Computed values

crystal, space group, theory, remark, mixing enthalpy with respect to P4/nmm NbSiSe and P4/nmm NbGeSe [meV atom⁻¹]
Ge₃Nb₄Se₄Si, #121, optPBE-vdW, doubtful: the cell and its end members may not have kept one structure, -6.375
GeNb₂Se₂Si, #115, optB88-vdW, doubtful: the reference from which the result counts may be unsound, 8.328